Simulation summary

CaF2 (Fm-3m), O on F's site next to O on F's site, charge 0, atom: O with 1 O at 1.54 Å and 4 Ca at 2.26 to 2.66 Å, part of the defect
functional: r2SCAN ΔSCF
remark: such values missed their lab check
O 1s core-level shift with respect to O_F in the -1 charge state: 3.97 eV
initial-state O 1s binding-energy shift with respect to the O_F defect with charge -1: 3.62 eV
O 1s XPS shift due to final-state effects (referenced to oxygen substituting for fluorine in the -1 charge state): 0.35 eV

splitting of chemisorbed CH3C(CH2)CH2 into adsorbed CH3C(CH)CH2 and a hydrogen adatom on Si-terminated Mo3Si(110)
functional: optB88-vdW//rev-vdW-DF2
remark: the same calculation in rev-vdW-DF2 missed its lab check
E_TS − E_IS, with the adsorbed reactant as initial state: 1.06 eV

Rh(211): NHNH* → 2 NH*
functional: harmonic transition-state theory on rev-vdW-DF2
remark: this method missed its lab check on barriers
log₁₀ of the forward rate constant k_f (s⁻¹) at 200 °C: 5.8
log₁₀ of the forward rate constant k_f (s⁻¹) at 300 °C: 7.1
log₁₀ of the forward rate constant k_f (s⁻¹) at 400 °C: 8.1
log10 k_b (s⁻¹ per site, unit coverages) at 300 °C: -3.1
log10 of the reaction probability per incident gas molecule at 300 °C: 0.0

(111)-oriented Si slab terminated with one H per top atom and then given 0.9 F-for-H substitutions per nm², recoil ejection of F from the surface, single recoil event of 6.639 eV, outermost F knocked outward at 0° to the surface normal, 1 F-Si bond to the substrate, 1.15 nm² supercell at 0 K
functional: r2SCAN molecular dynamics
increase in potential energy at t = 6.88 fs: 1.62 eV
increase in potential energy at t = 15.17 fs: 3.27 eV
increase in potential energy at t = 24.17 fs: 4.31 eV
increase in potential energy at t = 36.17 fs: 5.06 eV
increase in potential energy at t = 51.17 fs: 5.44 eV

ZrO2:La (Pca2₁, La on 6.25% of cation sites, 1.56% of O sites vacant for charge balance), dopants filling adjacent (010) cation planes in turn, zero stress, Zr30La2O63 supercell, homogeneous switching with the polar and spacer layers exchanging roles
functional: LDA
remark: not checked against measurements
ferroelectric switching barrier: 33.8 meV per formula unit
total energy change on polarization reversal with the dopant configuration frozen: 15.8 meV per formula unit
spontaneous polarisation along c, taken as half the switched charge: 48.1 μC/cm²

bare NiAl(110) surface, Si atom (bonded to 3 H, and to 2 Ni of the surface; one of 2 alike) of intact adsorbed Si2H6, surface coverage 1.08 nm⁻²
functional: PBEsol ΔSCF on r2SCAN+rVV10 geometries
remark: not checked against measurements; partly dissociated, with a bond stretched by over 18%
ΔBE(Si 2p3/2) vs. Si bonded to 3 H and Si in Si2H6(g) after adding Φ of the adsorbate-free surface: -1.88 eV

reaction 11 Al(CH3CH(CH2)CH3)3(g) + 2 Rh(C2H4)2Cp(g) → Rh2Al9(s) + 2 AlCp(g) + 33 CH3C(CH2)CH3(g) + 4 C2H4(g) + 33/2 H2(g)
functional: CCSD(T) with measured sublimation enthalpies and rev-vdW-DF2's formation energy of the solid
298 K reaction enthalpy: 17.14 eV

initially bare InP(110), after adsorbing 8.2 Cl per nm², 1.47 nm² cell
functional: r2SCAN+rVV10
remark: a rebuilt layer, which a real surface needn't reach; this method missed its lab check on level shifts
E_VBM − E_vac for the upper half of the slab: -6.62 eV
lowest unoccupied state in the upper half of the slab, referenced to the vacuum level: -5.49 eV

C_i near the SiO2/4H-SiC(11-20) interface, 0.9 Å into the amorphous SiO2 from interface 1, bonded to 1 C + 1 O at charge +2, bonded to 1 O at charge -2
functional: TASK
remark: one site in one model; includes a wider rearrangement of the stack; the defect moves or rebonds away from this site; the same calculation in HSE06 missed its lab check
position of the +2/0 charge transition level relative to the valence-band maximum of 4H-SiC: 0.19 eV

first TS of the aqueous B(OH)2-NHSiH3 + H3PO4 reaction (B-N bond breaking, cluster model of SiBN), 3 further explicit waters, etchant at 1 mol/L, associative path; at this point: B-O forms
functional: ωB97M-V/SMD//B3LYP-D4
Wiberg bond index (WBI) for the B-N bond to the departing group: 0.71
IAO atomic charge at the B centre: 0.90 e
net atomic charge of the leaving N from IAO population analysis: -0.84 e
Wiberg bond index of the forming B–O bond: 0.20

Pd–In pair (neutral atoms, isolated), sign convention: + for a positive In end, state: lowest found
functional: scalar-relativistic r2SCAN
dipole moment with the atoms 1.4 Å apart: 1.25 D
dipole moment with the atoms 1.5 Å apart: 1.17 D
dipole moment with the atoms 1.6 Å apart: 1.03 D
dipole moment with the atoms 1.8 Å apart: 0.71 D
dipole moment with the atoms 2 Å apart: 0.53 D
dipole moment with the atoms 2.2 Å apart: 0.56 D

amorphous HfSiO4, reaction Hf-O + H2O → Hf-OH + H-O of one molecule with one Hf-O bond, at one 2.1 Å bond picked for a low transition state, with the attacked Hf bonded to 5 O, and the leaving O to 3 Hf at angles of 97° and 108° to the bond, at the transition state
functional: r2SCAN+rVV10
remark: a learned potential made the glass; the attacked bond doesn't fully break
QTAIM charge of the attacked Hf center: 2.64 e
Bader charge q(O) of the leaving atom: -1.30 e
Bader charge of the oxygen from the molecule: -1.31 e
q_Bader(transferred H): 0.66 e

bare W(110), reaction [S]* + MoCp2H2 → H* + [S]MoH(C5H5)2* (MoCp2H2 = bis(cyclopentadienyl)dihydridomolybdenum) at a full inhibitor layer of butanethiol (bound by BuSH → C4H9* + S* + ½ H2; 2.7 per nm²), 1.48 nm² cell
functional: r2SCAN+rVV10
remark: a spectator ligand has slipped on or left its metal
reacting Mo-S distance at the transition state: 2.48 angstrom
reacting Mo-H distance at the transition state: 1.93 angstrom
reacting H-W distance at the transition state: 2.19 angstrom
reacting S-W distance at the transition state: 2.49 angstrom

gaseous BF2I, name: difluoroiodoborane
functional: binary-encounter-Bethe (BEB) theory on Hartree-Fock orbitals with an ωB97M-V threshold
remark: not checked against measurements
maximum total electron-impact ionization cross section: 7.77 Å²
electron energy at the ionization cross section maximum: 76 eV

In-Ga-Zn oxide (amorphous, 2:1:3 metal atomic ratio), Zn atom (bonded to 4 O; 2.84 Å from the defect) at interstitial H (charge -1; as H on metal; nearest metals Ga at 1.7 Å, Zn at 2.0 Å, Zn at 2.4 Å, Zn at 2.8 Å and Zn at 3.2 Å)
functional: HSE06 on r2SCAN geometries
remark: such values missed their lab check; a learned potential made the glass; usually not the lowest form at this charge
⁶⁷Zn quadrupole coupling C_Q (eQV_zz/h): -27.5 MHz

amorphous SiO2 with 4.1 OH per nm², dicarbonyl(cyclopentadienyl)(ethyl)ruthenium adsorbed on a full inhibitor layer of (dimethylamino)trimethylsilane (bound by SiMe3(NMe2) + H* → SiC3H9* + C2H7N; 2.8 per nm²), less one molecule per cell,, 1.45 nm² cell
functional: transition-state theory on HSE06-D3(BJ)//r2SCAN+rVV10
remark: not checked against measurements; one patch of a glass that a learned potential made; the slab has a lower form; with estimated vibrations
Arrhenius activation energy E_a,des for desorption of the intact molecule, T = 250 °C: 0.69 eV
decadic logarithm of the molecular desorption rate constant in s⁻¹ at 150 °C: 9.6
decadic logarithm of the molecular desorption rate constant in s⁻¹ at 250 °C: 11.2
decadic logarithm of the molecular desorption rate constant in s⁻¹ at 350 °C: 12.3

beta-Si3N4 (P63/m, #176), Nb_Si, net magnetization 2 μB (q = -1), 1 μB (q = -2)
functional: DD-r2SCAN
remark: such barriers missed their lab check, and real ones can be far lower
ΔE_b for electron capture, q = -1 (classical, from potential energy curves along the configuration coordinate): 0.01 eV
nonradiative electron capture barrier in the Marcus approximation, charge state -1 before capture: 0.00 eV

B19 RhMo (Pmma, #51), r2SCAN-relaxed structure, b < a < c
functional: LAK
remark: the lattice has imaginary phonons at 295 K in one or more functionals
average carrier speed at the Fermi level: 6.37 ×10⁵ m/s

H–Pb pair (neutral atoms, isolated), lowest-energy state found, with respect to the isolated atoms
functional: scalar-relativistic Hartree-Fock
remark: not checked against measurements
potential energy of interaction with the atoms 0.07 Å apart: 8794.0 eV
potential energy of interaction with the atoms 0.1 Å apart: 5002.0 eV
potential energy of interaction with the atoms 0.125 Å apart: 3410.0 eV
potential energy of interaction with the atoms 0.15 Å apart: 2428.3 eV
potential energy of interaction with the atoms 0.2 Å apart: 1353.0 eV
potential energy of interaction with the atoms 0.25 Å apart: 837.7 eV

gaseous RhO, name: rhodium monoxide
functional: ωB97X-D3(BJ)
q_Hirshfeld(Rh): 0.33 e
q_Hirshfeld(O): -0.33 e
spin population (Hirshfeld) of the rhodium atom: 2.07
spin population (Hirshfeld) of the oxygen atom: 0.93

P substituting for one Pd atom at a depth of 4.5 Å in Pd(111)
functional: RPBE on rescaled rev-vdW-DF2 geometries
remark: the same calculation in rev-vdW-DF2 missed its lab check on pure metals
ΔE for host + PH3(g) → host with P in place of one Pd + 3/2 H2(g) + Pd(s): -0.81 eV

the aqueous cleavage of the Si-O bond of Si(OSiH3)(OH)2-OSiH3 (a cluster model of SiO2) by H2F3⁻, 3 further explicit waters, etchant at 1 mol/L, associative path
functional: ωB97M-V/C-PCM//B3LYP-D4
remark: this method missed its lab check
largest free energy barrier at 25 °C measured from the reactants or any preceding minimum: 57.5 kJ/mol
log10 of the reaction rate per bond in 1/s from the Eyring equation at 25 °C with 1 M etchant: 2.7

polar orthorhombic (Pca21) Hf0.5Zr0.5O2 with Ga on 6.25% of the cation sites and compensating vacancies on 1.56% of the O sites, (111) film at +1% biaxial strain, one quasi-random Hf15Zr15Ga2O63 cell
functional: r2SCAN+rVV10
V/N_cation: 33.67 Å³
mean displacement of the anions along the polar axis from the cubic fluorite positions: 0.242 angstrom
mean in-plane stress (tensile positive): 2.8 GPa

gas-phase dipolar dissociation e⁻ + Ir(CO)4 → Ir(CO)3⁻ + CO⁺ + e⁻
functional: r2SCAN-D4//ωB97X-D3(BJ)
remark: not checked against measurements
minimum energy thermochemically required for the reaction at 0 K: 12.76 eV

gaseous IrF3, name: iridium trifluoride
functional: PBE0-D3(BJ)//ωB97X-D3(BJ)
remark: not checked against measurements; a ground state's spin is unsure
adiabatic IE: 10.74 eV
EA_ad: 2.83 eV
anion vertical electron detachment energy (VEDE): 3.34 eV

O_Mo in MoSi2(112) (tetragonal, Si-terminated, site depth 1.1 Å), relaxed O position: off-site
functional: BEEF-vdW on rescaled rev-vdW-DF2 geometries
remark: the same calculation in rev-vdW-DF2 missed its lab check on pure metals; metastable, as the impurity lies over 1 eV lower away from the site
O_Mo defect formation energy with chemical potentials from gas-phase H2O minus H2 for O and the elemental solid for Mo: 2.94 eV
E_seg (vs. equivalent site 5.0 Å deep, negative when this site is preferred): -1.13 eV

TiO2 in the anatase structure, (001) film strained 50% of the way to the lattice of SrVO3, space group I41/amd, the ideal anatase cell's axes a ≤ b
functional: PBEsol
remark: the same calculation in PBEsol on the r2SCAN+rVV10 structure missed its lab check
ε_∞,aa: 6.87
ion-clamped dielectric constant along b: 6.87
c-axis electronic dielectric constant: 6.32

slab model of the tetragonal ZrO2 (112) surface (P42/nmc, free-standing, 8 cation layers), Miller indices referred to a 3.6 × 3.6 × 5.2 Å cell, under +3% biaxial strain, clean surfaces
functional: r2SCAN+rVV10
remark: not checked against measurements; it may have no barrier to the lower form; only metastable; the k-mesh can miss a band edge
VBM depth below the mean vacuum level of the two faces: 5.96 eV
depth of the conduction band minimum below the vacuum level, averaged over both faces: 1.93 eV
theoretical band-gap energy (counting any surface states): 4.0 eV

reaction CH2CHCH2* + O* → CH2CHCH* + OH* on the Ni(111) surface
functional: harmonic transition-state theory on RPBE//rev-vdW-DF2
log10(k_f/s⁻¹) at 200 °C, per site at unit coverages: 0.7
log10(k_f/s⁻¹) at 300 °C, per site at unit coverages: 2.9
log10(k_f/s⁻¹) at 400 °C, per site at unit coverages: 4.4
log10 k_b (s⁻¹ per site, unit coverages) at 300 °C: 4.9

isolated slab with 8 metal-atom layers built from bulk ferroelectric Pca21 HfO2 in the (011) orientation, 2 adsorbed H2O per face in a 37 Å² cell, negative face given 1 H⁺ taken from the positive face, polar direction c
functional: r2SCAN+rVV10
remark: not checked against measurements
surface formation energy (mean of both faces, relative to the crystal and free H2O at 0 K): 0.4 J/m²
relative energy (references: bulk monoclinic P21/c and free H2O, 0 K): 168.5 meV per cation
E(parent bulk) − E(monoclinic P21/c bulk): 44.8 meV per cation

gaseous TiMe, name: methyltitanium
functional: B2GP-PLYP-D3(BJ)//ωB97X-D3(BJ)
remark: the doublet is spin-contaminated, so the true gap may differ much
doublet–quartet electronic energy gap (E_D − E_Q): 0.35 eV

the gas-phase dissociative ionization e⁻ + BF3(thf) → BF3 + THF⁺ + 2 e⁻, thf: tetrahydrofuran
functional: PBE0-D3(BJ)//ωB97X-D3(BJ)
remark: not checked against measurements
minimum energy thermochemically required for the reaction at 0 K: 9.72 eV